Simulation summary

- CrBaF$_{4}$ (space group No. 12): r²SCAN+U n-type DOS effective mass 0.44 m_e, effective density of states in the conduction band at 300 K 7.3e+18 per cm³, CB1–CB2 separation within the CBM spin channel 1.53 eV, energy of the opposite-spin conduction band minimum above the CBM 0.30 eV, hole mass 11 m_e, valence band DOS mass 6.5 m_e
- Na2NiAlF7 (space group Imma): r²SCAN+U n-type DOS effective mass 34 m_e, effective density of states in the conduction band at 300 K 4.9e+21 per cm³, CB1–CB2 separation within the CBM spin channel 0.05 eV, hole mass 5.4 m_e, valence band DOS mass 10 m_e, effective density of states at the valence band edge at 300 K 8.3e+20 per cm³
- HfPm$_{2}$Rb$_{2}$Te$_{6}$ (space group No. 12): r²SCAN+rVV10 n-type DOS effective mass 1.1 m_e, effective density of states in the conduction band at 300 K 2.7e+19 per cm³, gap to the next-higher conduction band 0.12 eV, hole mass 0.49 m_e, valence band DOS mass 0.95 m_e, effective density of states at the valence band edge at 300 K 2.3e+19 per cm³
- TlCu3S2 (space group C2/m): DFT-r2SCAN n-type DOS effective mass 0.82 m_e, effective density of states in the conduction band at 300 K 1.8e+19 per cm³, gap to the next-higher conduction band 0.48 eV, hole mass 0.73 m_e, valence band DOS mass 2.7 m_e, effective density of states at the valence band edge at 300 K 1.1e+20 per cm³
- BiYTe$_{3}$ (space group No. 160): r²SCAN+rVV10 n-type DOS effective mass 1.6 m_e, effective density of states in the conduction band at 300 K 5.3e+19 per cm³, gap to the next-higher conduction band 0.18 eV, hole mass 0.62 m_e, valence band DOS mass 0.82 m_e, effective density of states at the valence band edge at 300 K 1.9e+19 per cm³
- V$_{2}$Co$_{2}$MgO$_{8}$ (space group No. 6): r²SCAN+U n-type DOS effective mass 4.2 m_e, effective density of states in the conduction band at 300 K 2.2e+20 per cm³, CB1–CB2 separation within the CBM spin channel 0.02 eV, energy of the opposite-spin conduction band minimum above the CBM 0.02 eV, hole mass 5.8 m_e, valence band DOS mass 6.2 m_e
- GdAt3 (space group R-3): r²SCAN+rVV10 n-type DOS effective mass 45 m_e, effective density of states in the conduction band at 300 K 7.7e+21 per cm³, CB1–CB2 separation within the CBM spin channel 0.01 eV, hole mass 0.94 m_e, valence band DOS mass 1.3 m_e, effective density of states at the valence band edge at 300 K 3.6e+19 per cm³
- VF$_{3}$·3H$_{2}$O (space group No. 160): r²SCAN+U+rVV10 n-type DOS effective mass 27 m_e, effective density of states in the conduction band at 300 K 3.5e+21 per cm³, CB1–CB2 separation within the CBM spin channel 1.23 eV, valence band DOS mass 42 m_e, effective density of states at the valence band edge at 300 K 6.7e+21 per cm³, splitting between the top valence band and the next same-spin band 0.00 eV